{"formula": "Ba4LaSn3O12", "sg": "Im-3m", "xc": "r2SCAN", "calculated E_gap with SO coupling [eV]": 0.00}
{"formula": "Sr2Ca2Au3", "sg": "R-3m", "xc": "r2SCAN", "calculated E_gap with SO coupling [eV]": 0.00}
{"formula": "Mn2Au4Zn3", "sg": "C2/m", "xc": "r2SCAN", "calculated E_gap with SO coupling [eV]": 0.00}
{"formula": "Au3Bi", "sg": "Pmmn", "xc": "HSE06", "calculated E_gap with SO coupling [eV]": 0.00}
{"formula": "BiInTaO6", "sg": "P42nm", "xc": "HSE06", "calculated E_gap with SO coupling [eV]": 0.00}
{"formula": "312 MAX phase Zr3SnC2", "xc": "r2SCAN", "calculated E_gap with SO coupling [eV]": 0.00}
{"formula": "HgAs2", "sg": "C2/m", "xc": "r²SCAN+rVV10", "calculated E_gap with SO coupling [eV]": 0.00}
{"formula": "Ta5Co", "sg": "C2/m", "xc": "r2SCAN", "calculated E_gap with SO coupling [eV]": 0.00}
{"formula": "Hf6Pt7Al16", "sg": "Fm-3m", "xc": "r2SCAN", "calculated E_gap with SO coupling [eV]": 0.00}
{"formula": "ScTa2NbC4", "sg": "P2/m", "xc": "r2SCAN", "calculated E_gap with SO coupling [eV]": 0.00}
{"formula": "V6PtGa5", "sg": "Immm", "xc": "r2SCAN", "calculated E_gap with SO coupling [eV]": 0.00}
{"formula": "Sr3PtIn3Ge2", "sg": "P-62m", "xc": "r2SCAN", "calculated E_gap with SO coupling [eV]": 0.00}